* gallium nitride (GaN), complex formed by a S-on-N substitution and a vacancy on the Ga sublattice (S_N–V_Ga), charge -1, spin 1/2, about C1 symmetry, nucleus: Ga with 4 N at 1.92 to 1.95 Å, 1.94 Å from the atom with the most spin: DD-PBE0 on HSE06 geometries quadrupole coupling eQVzz/h of ⁶⁹Ga 12.1 MHz, net spin on the atom (in its Voronoi cell) -0.002 electrons
* β-gallium oxide (No. 12), complex formed by a Hf-on-Ga substitution and a Zn-on-Ga substitution (Hf_Ga–Zn_Ga), charge +1, spin 1/2, on the Ga site with 4 O at a mean 1.84 Å and the Ga site with 6 O at a mean 2.00 Å, about C1 symmetry, nucleus: Ga with 4 O at 1.83 to 1.88 Å, 3.26 Å from the atom with the most spin: r2SCAN on HSE06 geometries quadrupole coupling eQVzz/h of ⁶⁹Ga 20.1 MHz, net spin on the atom (in its Voronoi cell) -0.003 electrons